Calculated properties

r2SCAN on HSE06 geometries gives the Al–La complex (AlHf–LaHf) in monoclinic HfO<sub>2</sub> (charge -1, spin 1/2, about C1 symmetry, nucleus: O with 3 Hf at 2.05 to 2.12 Å, 4.76 Å from the atom with the most spin) (remark: this charge is never the stable one) a quadrupole coupling eQVzz/h of ¹⁷O of -0.51 MHz and a net spin on the atom (in its Voronoi cell) of 0.022 electrons.

r2SCAN on HSE06 geometries gives the C–Ga complex (CAl–GaAl) in alpha-Al<sub>2</sub>O<sub>3</sub> (charge +3, spin 1, about C1 symmetry, nucleus: O with 3 Al at 1.84 to 2.03 Å, 2.81 Å from the atom with the most spin) a quadrupole coupling eQVzz/h of ¹⁷O of -9.85 MHz and a net spin on the atom (in its Voronoi cell) of 0.639 electrons.

r2SCAN on HSE06 geometries gives the Hf–Mg complex (HfGa–MgGa) in β-Ga<sub>2</sub>O<sub>3</sub> (C2/m, no. 12) (charge +1, spin 1/2, on the Ga site with 6 O at a mean 2.00 Å and the Ga site with 6 O at a mean 2.00 Å, about C1 symmetry, nucleus: O with 3 Ga at 1.84 to 1.96 Å, 3.03 Å from the atom with the most spin) a quadrupole coupling eQVzz/h of ¹⁷O of 4.17 MHz and a net spin on the atom (in its Voronoi cell) of 0.043 electrons.